Simulation summary

r²SCAN+rVV10 and r²SCAN predicts that monoclinic AgGaTe2 (silver gallium telluride) in P21/c, no. 14 has a Fröhlich polaron constant α of conduction electrons of 0.170, an electron polaron stabilization energy of 3.1 meV, a polaronic electron mass of 0.10 m0 and a mean polar LO phonon energy of 18 meV. r²SCAN predicts that tetragonal YSc(AsO4)2 in I-4m2, no. 119 has an rms vibrational amplitude of oxygen in the c direction at 298 K of 0.077 Å and a root-mean-square displacement of oxygen perpendicular to the c axis at 298 K of 0.097 Å.